bare TiN(100), reaction LaCp3 → La(C5H5)2* + C5H5* (LaCp3 = tris(cyclopentadienyl)lanthanum), 1.16 nm² cell | r2SCAN+rVV10 (remark: this method missed its lab check on barriers; crowded by its periodic images; the path was followed in a higher electronic state) | surface reaction barrier starting from the adsorbed state: 0.54 eV | energy of the transition state with respect to the separated reactants: -0.77 eV
hydroxylated monoclinic HfO$_{2}$(-111) slab with a terminal OH density of 2.3 nm⁻² and a bridging OH density of 2.3 nm⁻², reaction C4H9S* + H* → BuSH at a full inhibitor layer of butanethiol (bound by BuSH + OH* → C4H9S* + H2O; 3.8 per nm²), simulation cell cross-section 1.31 nm² | rev-vdW-DF2//r2SCAN+rVV10 (remark: r2SCAN+rVV10 missed its lab check on layers' densities and losses; the saddle may be that of another motion) | activation energy barrier: 0.78 eV
α-cristobalite SiO2(101) with 4.9 Si-H per nm², reaction Si-H* + Hf(NEtMe)4 → Si-NEtMe* + HfH(NEtMe)3 (Hf(NEtMe)4 = tetrakis(ethylmethylamido)hafnium), 1.63 nm² cell | optB88-vdW//r2SCAN+rVV10 (remark: r2SCAN+rVV10 missed its lab check on barriers; an unconfirmed saddle) | surface reaction barrier starting from the adsorbed state: 0.66 eV | energy of the transition state with respect to the separated reactants: -0.30 eV